Calculated properties

MoPb2 in P6222 was studied in DFT (LDA), where its incompressibility equals 115 GPa.